Simulation summary

- ruthenium monosilicide in Pm3̄m, cubic, vacancy-mediated Mo diffusion, on the Ru sublattice, in a pair with one Ru vacancy: optB86b-vdW on r²SCAN geometries (remark: not checked against measurements; may not be converged with the cell's size) impurity–vacancy binding energy (positive if attractive) -0.14 eV
- iridium monosilicide in Pnma, orthorhombic, vacancy-mediated Pd diffusion, Si sublattice, paired with V_Si, lattice parameters b < a < c: RPBE on r²SCAN geometries (remark: not checked against measurements) impurity–vacancy binding energy (positive if attractive) 0.48 eV